DFT results

formula & space group & case & method & remark & result \\
\hline
Ir3Co & Cmmm & - & PW91 & - & density of states within about 0.4 eV of the Fermi level 1.165 states/eV per atom; largest spin moment on one atom 1.320 μB \\
GaB$_{5}$N$_{4}$As$_{2}$ & Amm2 & - & DFT (LDA) & - & density of states within about 0.4 eV of the Fermi level 0.077 states/eV per atom \\
NbMoV2O8 & Pmmm & +1.6% biaxial strain in the (001) plane & DFT-PBE & - & density of states within about 0.4 eV of the Fermi level 0.538 states/eV per atom; spin polarisation near the Fermi level 63.90 %; largest spin moment on one atom 1.287 μB; energy relative to the unstrained cell 8.109 meV/atom; mean in-plane stress, positive in tension 7.440 GPa \\
CsS$_{2}$O$_{6}$ & Fd-3m & - & DFT-r2SCAN & - & density of states within about 0.4 eV of the Fermi level 0.052 states/eV per atom \\
MgTi$_{4}$O$_{8}$ & R-3m & - & DFT-PBEsol & - & density of states within about 0.4 eV of the Fermi level 0.332 states/eV per atom \\
Chevrel-type LuMo$_{6}$S$_{8}$ & - & under biaxial strain of +2.4% in the (0001) plane, other dimensions fixed & DFT (LDA) & doubtful & density of states within about 0.4 eV of the Fermi level 0.284 states/eV per atom \\
Pt$_{2}$Ni$_{6}$GeSi$_{7}$ & Pm & under 5 GPa & DFT-r2SCAN & - & density of states within about 0.4 eV of the Fermi level 0.267 states/eV per atom \\
WC2 & P63/mmc & - & DFT-PBEsol & - & density of states within about 0.4 eV of the Fermi level 0.186 states/eV per atom \\